{"compound": "Zr₃Hf₄N₈", "space_group": "C2/m", "method": "r2SCAN with the coupling to phonons", "Sommerfeld coefficient γ in r2SCAN [mJ/(mol K²)]": 10.77}
{"compound": "Mg₄GeSi", "space_group": "R3̄m", "method": "r2SCAN+rVV10", "bulk modulus [GPa]": 58}
{"compound": "InCu₄Mg", "space_group": "F4̄3m", "method": "r2SCAN", "net moment [μB/atom]": 0.00}
{"compound": "La3ZnSi3", "space_group": "Cmcm", "method": "r2SCAN", "density [g/cm³]": 5.56, "energy above competing phases [meV/atom]": 118, "cohesive energy [eV/atom]": 4.55, "states at Fermi level [per eV per atom]": 0.49}
{"compound": "Sc2MoO6", "space_group": "P42/mnm", "method": "r2SCAN", "electronic permittivity by r2SCAN": 5.66}
{"compound": "In₃Zr₅", "space_group": "P6₃/mcm", "method": "r2SCAN", "net moment [μB/atom]": 0.00}
{"compound": "Ga₈CoSc₂", "space_group": "P4/mmm", "method": "r2SCAN", "spin polarisation of the current, negative for the minority spin [%]": 0.00, "lowest plasma frequency of any direction [eV]": 3.55, "highest plasma frequency of any direction [eV]": 5.48, "resistivity times mean free path [10⁻¹⁶ Ω m²]": 15.1, "resistivity times mean free path, along the best axis [10⁻¹⁶ Ω m²]": 12.5, "resistivity times mean free path, along the worst axis [10⁻¹⁶ Ω m²]": 25.5}
{"compound": "ScSr₂F₇", "space_group": "P2₁/c", "method": "HSE06, on the structure from r2SCAN, of the electrons alone, at long wavelengths", "birefringence in HSE06": 0.007, "refractive index in HSE06": 1.507}
{"compound": "ZrSnO4", "space_group": "Cmmm", "method": "HSE06", "net moment [μB/atom]": 0.00}
{"compound": "BaCu2GeSe4", "space_group": "P3121", "method": "AMSET without the carriers' screening of phonons (r2SCAN's bands fitted to HSE06's, with spin-orbit coupling)", "mobility of electrons at 600 K by AMSET [cm²/(V s)]": 48, "peak power factor with electrons at 600 K by AMSET [μW/(cm K²)]": 9.5, "Seebeck coefficient with 10¹⁹ electrons per cm³ at 600 K by AMSET [μV/K]": -305, "peak figure of merit with electrons at 600 K for an assumed lattice": 0.42, "mobility of electrons at 600 K by AMSET along the second-best axis [cm²/(V s)]": 50, "rate at which polar phonons scatter electrons in the pure crystal at 600 K [per ps]": 83.0}
{"compound": "zinc-blende GaAs", "space_group": "F-43m", "method": "r2SCAN", "lattice thermal conductivity along a at 300 K by the Boltzmann equation in r2SCAN [W/(m K)]": 44.31, "lattice thermal conductivity along b at 300 K by the Boltzmann equation in r2SCAN [W/(m K)]": 44.31, "lattice thermal conductivity along c at 300 K by the Boltzmann equation in r2SCAN [W/(m K)]": 44.31, "free path beyond which half of the heat is carried at 300 K by the Boltzmann equation in r2SCAN [nm]": 180.4, "mean lattice thermal conductivity with one isotope of each element at 300 K by the Boltzmann equation in r2SCAN [W/(m K)]": 45.36, "share of the heat-carrying phonons' scattering that is by four-phonon collisions at 300 K by the Boltzmann equation in r2SCAN [%]": 10.3, "expt.": "thermal conductivity 0.455 W/(cm K), thermal conductivity 0.46 W/(cm K) (high resistivity)"}
{"compound": "Ba5Ta2O10", "space_group": "Cmc21", "method": "r2SCANh", "computed band gap [eV]": 4.24}